Crystal	Space group	System	Method	Remark	Result
AlSb (F-43m) with Si on 1.56% of the Al sites (2.7×10²⁰ cm⁻³)	-	periodic array of neutral dopants, at the undoped r2SCAN+rVV10 lattice, no spin-orbit coupling	TASK on r2SCAN geometries	not checked against measurements	calculated mean energy of the majority-spin impurity band in the gap (above the valence band edge) 1.77 eV; calculated bottom of the majority-spin impurity band in the gap (above the valence band edge) 1.50 eV; calculated top of the majority-spin impurity band in the gap (above the valence band edge) 1.85 eV; filling of the majority-spin impurity band in the gap 91 %; share on Si of the majority-spin impurity band in the gap 20 %; share on Si's neighbors of the majority-spin impurity band in the gap 48 %
single Nb adatom at a close-packed step on the Mo(110) surface	-	-	GGA-PBEsol	-	energy at the step's foot relative to the terrace -0.885 eV
hydroxylated alpha-Al<sub>2</sub>O<sub>3</sub> (0001) carrying 15.3 × 10¹⁴ bridging OH/cm²	-	band of the Al-O stretch of OH bonded to two Al (the higher in wavenumber of 2 such; 3 modes per cell) at the reacting site after the step O-H* + Hf(MeCp)2Me(OMe) → O-Hf(MeCp)2(OMe)* + CH4, slab model with a cell area of 1.4 nm²	GGA-PBEsol	such values missed their lab check in r2SCAN+rVV10; the product may have lower forms	harmonic wavenumber (intensity-weighted mean) 696 cm-1
the reaction Rh(acac)(CO)2* → Rh(acac)(CO)* + CO* on Rh(211) precovered with 7.3 CO per nm²	-	1.78 nm² cell, acac: acetylacetonate	harmonic transition-state theory on RPBE//rev-vdW-DF2	may be too fast, as any rise to the separated fragments isn't counted	log10 of the reaction probability per collision from the gas (300 °C, if the layer doesn't block it) -20.8
SiH(CH<sub>3</sub>)<sub>3</sub>* → Si(CH<sub>3</sub>)<sub>3</sub>* + H* on Ru(0001) precovered with 5.9 CH<sub>3</sub>/nm²	-	periodic surface cell of 1.02 square nanometres	r2SCAN+rVV10//rev-vdW-DF2	the same calculation in rev-vdW-DF2 missed its lab check on clean surfaces' barriers; the clean surface's value is doubtful	energy of the transition state less that on the clean surface, both relative to the gas 0.02 eV
monoclinic ZrO2	P21/c	Ca on Zr's site, charge -1, spin 1/2, about C1 symmetry, nucleus: Zr with 7 O at 2.05 to 2.24 Å, 2.22 Å from the atom with the most spin	HSE	this charge is never the stable one; the isotropic part is numerically unsure by about 3 MHz; the isotropic part lacks core polarization	isotropic ⁹¹Zr hyperfine coupling a 9.85 MHz
monoanion [GeF(OH)<sub>2</sub>]⁻ in water solution	-	singlet, trigonal-pyramidal structure	B3LYP-D4/C-PCM with 12 explicit outer waters	-	mean bond length from Ge to F 1.955 Å; mean bond length from Ge to hydroxide 1.893 Å; number of hydrogen bonds donated to the outer waters 2; number of hydrogen bonds accepted from the outer waters 6
Ru substituting for W at the coincidence interface of tetragonal WSi<sub>2</sub>(110) with Ta-terminated WC-type TaN(0001)	-	solute coverage 1 atom per 0.71 nm², 4:9 coincidence cell, 0.2° rotation, TaN strained 3.1% and 2.3%	r²SCAN	not checked against measurements; an idealized interface, with no sites tried inside the TaN; the host has moments that may be an artifact; the conductor would break within itself first	free-surface segregation energy from a substitutional site in bulk WSi2 (negative if bound) (solute on the WSi2 fracture surface) -2.24 eV
fluorine adatom on Si-terminated Mo<sub>3</sub>Si(110) bearing 8.9 preadsorbed fluorine atoms per square nanometre	-	periodic surface cell of 1.35 square nanometres	rev-vdW-DF2	the surface itself rearranges	net Bader charge on the adsorbate -0.59 e; work function change on adsorption 0.12 eV; highest harmonic wavenumber of the adsorbate 563 cm-1
initially bare amorphous InGaZnO4, then modified (O replaced by 2 F: 7.7 per nm²)	-	recoil ejection of In from the surface, kick along the outward normal to the In atom, which has 2 In-O and 4 In-F bonds to the surface and lies 1.78 Å below the highest atom, 1.16 nm² cell at 0 K	r2SCAN molecular dynamics	not checked against measurements; may be off, as the trajectory didn't conserve energy well; it passes close to another atom; a learned potential made the glass; from the kinematics of one elastic head-on hit from behind, so not a sputtering threshold	minimum He ion energy to give the threshold recoil 65.2 eV; minimum Ne ion energy to give the threshold recoil 16.7 eV; minimum Ar ion energy to give the threshold recoil 11.1 eV; minimum Kr ion energy to give the threshold recoil 8.71 eV; minimum Xe ion energy to give the threshold recoil 8.53 eV; minimum electron energy to give the threshold recoil 335 keV
2H-aluminum nitride	-	calcium incorporated on the aluminum sublattice paired with germanium incorporated on the aluminum sublattice, charge -1, spin 1/2, about C1 symmetry, nucleus: Al with 4 N at 1.81 to 1.92 Å, 3.28 Å from the atom with the most spin	r2SCAN on HSE06 geometries	this charge is never the stable one	quadrupole coupling eQVzz/h of ²⁷Al -4.74 MHz; net spin on the atom (in its Voronoi cell) 0.011 electrons
m-hafnium oxide	-	magnesium incorporated on the hafnium sublattice paired with titanium incorporated on the hafnium sublattice, charge -1, spin 1/2, about C1 symmetry, nucleus: O with 2 Hf at 2.01 to 2.02 Å and 1 Mg at 2.09 Å, 2.7 Å from the atom with the most spin	PBEsol on HSE06 geometries	this charge is never the stable one	isotropic ¹⁷O hyperfine coupling a -6.77 MHz; axial ¹⁷O hyperfine coupling b (A∥ = a + 2b) -15.0 MHz; quadrupole coupling eQVzz/h of ¹⁷O 1.61 MHz; net spin on the atom (in its Voronoi cell) 0.097 electrons
a shorted capacitor of polar (Pca21) ZrO2 (001) between Au(111) electrodes	-	8 cation planes thick, fcc Au strained to fit the film, abrupt single-domain model, polarization counted from cubic fluorite, at the interface that the polarization points away from	r2SCAN+rVV10	not checked against measurements; an electrode reconstructed; the film reconstructed here	areal density of contacts from the film's O to the electrode's Au 7.5 per nm²; shortest length of contacts from the film's O to the electrode's Au 2.11 Å; mean length of contacts from the film's O to the electrode's Au 2.20 Å; areal density of contacts from the film's Zr to the electrode's Au 10.0 per nm²; shortest length of contacts from the film's Zr to the electrode's Au 3.50 Å; mean length of contacts from the film's Zr to the electrode's Au 3.57 Å
β-Ga2O3	C2/m	Au on Ga's site, charge -1, spin 1/2, on the Ga site with 6 O at a mean 2.00 Å, about C1 symmetry, nucleus: O with 2 Ga at 1.80 Å and 1 Au at 2.09 Å, 2.09 Å from the atom with the most spin	PBEsol on HSE06 geometries	-	isotropic ¹⁷O hyperfine coupling a -77.5 MHz; axial ¹⁷O hyperfine coupling b (A∥ = a + 2b) -12.8 MHz; quadrupole coupling eQVzz/h of ¹⁷O 7.51 MHz; net spin on the atom (in its Voronoi cell) 0.086 electrons
reaction Ni(CH3C(CH2)CH3)Cl* → NiCl* + CH3C(CH2)CH3* on Al-terminated NiAl(100)	-	-	RPBE//rev-vdW-DF2	this method puts whole depositions too far uphill; a bond is so stretched that an adsorbate may be little more than its pieces	reaction energy (each species adsorbed separately) -0.37 eV
Ru<sub>2</sub>Al<sub>3</sub>	No. 139	freestanding (101) thin film (t = 1.86 nm), 31 atomic layers, symmetric Al termination, as-cut d<sub>12</sub> = 0.58 Å to the subsurface Al layer, T = 300 K, I ∥ [1-1-1]	PBEsol on rescaled r2SCAN geometries	not checked against measurements	ballistic conductance per width 6.50 G₀/nm; ballistic conductance per cross-sectional area 0.271 ×10¹⁵ S/m²; ratio to the bulk's ballistic conductance per area 0.816; ratio to the bulk's conductivity (at the same constant relaxation time) 0.541
isolated Ta atom on suspended defect-free single-layer h-BN, strained 4% biaxially in tension	-	at its adsorption site	r2SCAN+rVV10	-	Bader charge of Ta 0.57 e; Hirshfeld moment of Ta 2.50 μB; net spin moment 3 μB; shortest Ta-B distance 2.22 Å; shortest Ta-N distance 2.40 Å
reaction HfH(cyclo[CCHCHCHCH])* → HfH* + cyclo[CCHCHCHCH]* on Hf/N-terminated HfN(100)	-	-	r2SCAN+rVV10//rev-vdW-DF2	this method puts whole depositions too far uphill	reaction energy (each species adsorbed separately) 1.73 eV
clean NiO(100)	-	etch step NF3(g) → F (on 1 Ni) + NF2 (on 1 Ni) (NF3 breaking its N-F bond), in-plane supercell area: 1.38 nm2	RPBE//r2SCAN+rVV10	not checked against measurements; a spin crossing wasn't calculated; no Hubbard U	activation barrier (from the adsorbed state) 0.22 eV; transition-state energy (relative to the separated reactants) 0.43 eV; reverse barrier 1.39 eV; overall barrier (largest rise from any state to a later one) 0.43 eV
Cl substituting for Si at the coincidence interface of B20 CoSi(001) with TiN(001)	-	solute coverage 1 atom per 0.77 nm², 4:9 coincidence cell, 0° rotation, TiN strained -2.4% and -2.4%	r²SCAN	not checked against measurements; an idealized interface, with no sites tried inside the TiN; r2SCAN probably overstates its magnetism; the host has moments that may be an artifact; the interface was relaxed in a higher electronic state	free-surface segregation energy from a substitutional site in bulk CoSi (negative if bound) (solute on the CoSi fracture surface) -5.31 eV
amorphous 3:1:1 indium-gallium-zinc oxide	-	In atom (bonded to 6 O; 3.51 Å from the defect) at an O vacancy (charge +2; the missing O was bonded to 2 In and 1 Ga; nearest metals Ga at 2.1 Å, In at 2.2 Å, In at 2.3 Å, In at 3.1 Å and Zn at 3.4 Å)	LAK on r2SCAN geometries	such values missed their lab check, which had only other elements; a learned potential made the glass	quadrupole coupling C_Q of ¹¹⁵In -290 MHz
V_In–2H complex near the interface of a-HfO<sub>2</sub> on a-In<sub>2</sub>O<sub>3</sub>	-	at a depth of 3.0 Å in amorphous In<sub>2</sub>O<sub>3</sub> from interface 1	HISS	one site in one model; includes a wider rearrangement of the stack; a broken-symmetry spin state; not checked against measurements	binding energy (positive if bound) relative to 2 free H atoms (charge +2 before and after) 8.45 eV
amorphous In-Zn oxide (In:Zn = 1:2)	-	O atom (bonded to 1 In and 3 Zn; 3.18 Å from the defect) at an O vacancy (charge +2; the missing O was bonded to 2 In and 1 Zn; nearest metals In at 2.1 Å, Zn at 2.2 Å, In at 2.3 Å, Zn at 2.6 Å and Zn at 3.2 Å)	LAK on r2SCAN geometries	such values missed their lab check; a learned potential made the glass	quadrupole coupling C_Q of ¹⁷O 2.11 MHz
zincblende gallium arsenide	-	copper incorporated on the gallium sublattice, total magnetic moment 1 μB for q = -1 and 0 μB for q = -2	HISS	such values missed their lab check	emission width at 0 K (electron capture at charge -1) 0.11 eV; emission width at 0 K (hole capture at charge -2) 0.10 eV